| crystal | space group | functional | largest Pockels coefficient [pm/V] | largest n3r [pm/V] | largest n3r over the permittivity along the field [pm/V] |
|---|---|---|---|---|---|
| AlZnAsS | #160 | r²SCAN | 2.18 | 38.5 | 3.90 |